First-principles data

With r²SCAN, we obtain for orthorhombic Fe-Ru-Ir compound Fe<sub>3</sub>RuIr<sub>4</sub> (space group Pmma, No. 51) a D(E<sub>F</sub>) of 0.70 per eV per atom.